Simulation summary

alpha-cristobalite SiO2 (101) surface, single silanol coverage 4.9 /nm², reaction O-Si(nPr)Cl2* + H → O-Si(nPr)Cl* + HCl (ligand's removal by a hydrogen atom; following O-H* + Si(nPr)Cl3 → O-Si(nPr)Cl2* + HCl; the grafted Si is bonded to one O of the surface), 1.63 nm² surface cell
functional: r2SCAN+rVV10
Bader charge of the reacting Si atom at the transition state: 2.63 e
Bader charge of the reacting Cl atom at the transition state: -0.48 e
Bader charge of the reacting H atom at the transition state: 0.14 e